DFT results

## K2MnCl6 (Fm-3m)
r2SCAN+U results
theoretical minimum direct band gap: 1.12 eV

## Cs2AgNbSe4 (Fddd)
HSE results
theoretical minimum direct band gap: 2.57 eV
theoretical density: 4.42 g/cm^3
energy above the convex hull of competing phases: 17 meV/atom

## chalcopyrite CuBTe2
r2SCANh results
theoretical minimum direct band gap: 1.90 eV
theoretical density: 6.35 g/cm^3
energy above the convex hull of competing phases: 113 meV/atom

## K2PdI6 (I4/m)
HSE results
theoretical minimum direct band gap: 0.94 eV

## AgZnSi3P5 (P1)
HSEsol results
theoretical minimum direct band gap: 1.89 eV
theoretical density: 3.64 g/cm^3
energy above the convex hull of competing phases: 11 meV/atom

## RbAuBr3 (C2/m)
r²SCAN results
theoretical minimum direct band gap: 0.81 eV

## Ba2HfZrTe6 (Pmc21)
HSE results
theoretical minimum direct band gap: 0.36 eV

## Na6ZrO5 (I4mm)
HSE results
theoretical minimum direct band gap: 4.08 eV
theoretical density: 3.22 g/cm^3
energy above the convex hull of competing phases: 11 meV/atom

## NaCaCl3 (Imm2)
r2SCAN+rVV10 results
theoretical minimum direct band gap: 6.12 eV

## Cs2GeXeF6 (I4/mmm)
HSE results
theoretical minimum direct band gap: 7.82 eV

## SrCuCoF7 (C2/c)
HSE results
theoretical minimum direct band gap: 3.80 eV
theoretical density: 3.93 g/cm^3

## NaLi5(CO3)3 (P1)
HSE results
theoretical minimum direct band gap: 6.92 eV
theoretical density: 2.21 g/cm^3
energy above the convex hull of competing phases: 23 meV/atom

## BiMnRuO6 (P312)
r²SCAN results
theoretical minimum direct band gap: 1.01 eV

## CsTiO(PO4) (P-3)
r²SCAN results
theoretical minimum direct band gap: 4.09 eV

## RbAuCl3 (P21/c)
HSE results
theoretical minimum direct band gap: 1.30 eV
theoretical band gap including spin-orbit coupling: 1.22 eV

## cesium selenide (Cmce)
HSE results
theoretical minimum direct band gap: 1.96 eV

## AgPbSF (P4/nmm)
HSE results
theoretical minimum direct band gap: 2.63 eV

## CaB2C2 (I4/mcm)
HSE results
theoretical minimum direct band gap: 1.68 eV

## CoCrVO7 (P-1)
r2SCAN+U results
theoretical minimum direct band gap: 1.50 eV

## BaLu2ZnO5 (P4/mbm)
HSE results
theoretical minimum direct band gap: 4.08 eV

## CsNaAg4Te3 (P4/mmm)
HSE results
theoretical minimum direct band gap: 1.15 eV

## ThMoO4(TeO3) (P3m1)
HSE results
theoretical minimum direct band gap: 5.39 eV

## ordered Cs0.5Rb0.5KO (Pmn21)
HSE results
theoretical minimum direct band gap: 3.58 eV

## La2HfWO8 (C2)
HSE results
theoretical minimum direct band gap: 4.49 eV
theoretical density: 7.66 g/cm^3
energy above the convex hull of competing phases: 40 meV/atom